Computed values

* InGaP₂ in R3̄m, phosphorus-site oxygen, 1 in every 14 substituted: PBE substitutional energy -2.53 eV
* Ti₂CoNiSi₈ in Cmmm, titanium-site manganese, 1 in every 4 substituted: r2SCAN (remark: doubtful: it includes the strain energy of another functional's geometry) substitutional energy 1.36 eV
* Cd₂SeTe in P3m1, selenium-site chlorine, 1 in every 9 substituted: PBEsol (remark: doubtful) substitutional energy 0.29 eV
* Mo₂S₃Se in P6̄m2, molybdenum-site iron (site 1 of 3), 1 in every 12 substituted: PBE+D3(BJ) substitutional energy 2.54 eV
* Pb₂SeTe in P1̄, selenium-site arsenic, 1 in every 8 substituted: PBEsol substitutional energy 1.49 eV
* Ga₂NP in P3m1, phosphorus-site tellurium, 1 in every 9 substituted: PBEsol substitutional energy 1.50 eV
* HfTiSi₄ in F222, titanium-site tungsten, 1 in every 6 substituted: PBE substitutional energy 0.68 eV
* WMoS₄ in P6̄m2, molybdenum-site iron, 1-in-4 doping, with +2% equibiaxial strain parallel to (0001): PBEsol (remark: doubtful: it includes the strain energy of another functional's geometry) substitutional energy 2.92 eV
* Ce₂YO₃ in P3̄m1, yttrium-site lutetium, 1 in every 4 substituted: PBEsol substitutional energy 0.24 eV
* Si3GeO8 in R-3, Sb substituting for Si, 1 in 6: PBE (remark: doubtful: it includes the strain energy of another functional's geometry) substitutional energy 5.43 eV
* CdZnSeTe in R3m, zinc-site indium, 1 in every 7 substituted: PBEsol (remark: doubtful) substitutional energy 0.93 eV
* GeSiO₄ in I4₁md, germanium-site gallium, 1 in every 6 substituted: PBEsol substitutional energy 1.31 eV